(010)-oriented Fe$_9$Ge surface in No. 12, 6.0 Å film; DFT (PBEsol); surface energy: 2.62 J/m2
CoIrRu in No. 107, neutral Co vacancy defect, 27-atom cell; PBEsol+DMFT; largest lasting moment of a d shell in the paramagnet: 0.510 μB; largest instantaneous moment of a d shell: 1.592 μB
FeNi$_5$ in No. 123; hybrid DFT (HSE06); density of states within about 0.2 eV of the Fermi level: 0.428 states/eV per atom; spin polarisation near the Fermi level: -53.10 %; largest spin moment on one atom: 3.214 μB
(11$\bar{2}$0)-oriented BaPdZn$_2$ surface in No. 160, 8.8 Å film; DFT (PBEsol); work function: 3.11 eV
UPTe in I4/mmm, (100) surface, 4.0 Å film; hybrid DFT (HSE06); density of states within about 0.2 eV of the Fermi level: 0.199 states/eV per atom; spin polarisation near the Fermi level: 66.90 %; largest spin moment on one atom: 2.219 μB
Nb4GaS8 in F-43m; DFT (LDA); density of states within about 0.4 eV of the Fermi level: 0.496 states/eV per atom
Al$_2$NbPd$_9$ in No. 123; DFT (PBEsol); density of states within about 0.4 eV of the Fermi level: 0.493 states/eV per atom
Ce$_2$In$_2$La in No. 44; PET-OMat-S (machine-learned potential); shear modulus (Hill average): 19.22 GPa; Young's modulus (Hill average): 50.63 GPa; highest zone-centre vibration of the computed cell: 149.3 cm⁻¹; Poisson's ratio (Hill average): 0.317; longitudinal speed of sound in a polycrystal: 3.184 km/s; transverse speed of sound in a polycrystal: 1.648 km/s
AuCaZn$_3$ in No. 15, neutral Ca vacancy defect, 30-atom cell, from the pure elements; optB88-vdW (remark: doubtful: it includes the strain energy of another functional's geometry); defect formation energy: 2.82 eV
HfK$_2$Se$_4$Sn in No. 10, In on the Sn site, 1 in 4; BEEF-vdW (remark: doubtful: it includes the strain energy of another functional's geometry); substitution energy: 0.22 eV
IrSi$_2$Ti$_2$ in No. 12; DFT (r2SCAN); lattice constant a: 9.739 Å; lattice constant b: 3.862 Å; lattice constant c: 8.995 Å
Nb$_2$O$_8$Sr$_3$ in No. 166; DD-RSH-CAM; theoretical band gap: 7.33 eV
(001)-oriented Cr surface in No. 223, 6.2 Å film; hybrid DFT (HSE06); density of states within about 0.2 eV of the Fermi level: 0.756 states/eV per atom
IrNiY$_2$ in No. 225, neutral Ir vacancy defect, 32-atom cell, from the pure elements; mBEEF (remark: doubtful: it includes the strain energy of another functional's geometry); defect formation energy: 1.69 eV
Ge$_2$S$_3$Sn$_4$Te$_3$ in No. 6, Sb on the Te site (next to 6 Sn), 1 in 6; DFT (LDA) (remark: doubtful: it includes the strain energy of another functional's geometry); substitution energy: 0.50 eV
Al$_3$Fe$_6$Hf$_2$Zr in No. 71; OFR2; net moment: 0.23 μB/atom
Ag$_2$Mo$_5$ in No. 139; hybrid DFT (HSE06); density of states within about 0.4 eV of the Fermi level: 0.633 states/eV per atom
InBi in P4/nmm, Si substituting for Bi, 12.5% Si; AM05; density of states within about 0.4 eV of the Fermi level: 0.429 states/eV per atom
TaMoS2Se2 in P2/m, sheet, 1 layer; HSE06+D3(BJ); density of states within about 0.2 eV of the Fermi level: 0.261 states/eV per atom
IrPdRh in No. 164; DFT (PBEsol); density of states within about 0.2 eV of the Fermi level: 1.273 states/eV per atom
BaH$_4$I$_2$O$_2$ in No. 15, S on the I site, 1 in 8; DFT (r2SCAN) (remark: doubtful: the result may have an error that comes from the set-up or the analysis); largest spin moment on one atom: 0.569 μB
MoSSe in No. 51, neutral Se vacancy defect, 24-atom cell; r²SCAN+D3(BJ); mean outward shift of the defect site's first shell of neighbours: -0.045 Å; largest shift of a host atom: 0.063 Å
NbO in No. 221, Mg on the Nb site, 1 in 12; DFT (r2SCAN); density of states within about 0.4 eV of the Fermi level: 0.327 states/eV per atom
Al$_4$Au$_3$GaLa$_2$ in No. 21; AM05; density of states within about 0.4 eV of the Fermi level: 0.453 states/eV per atom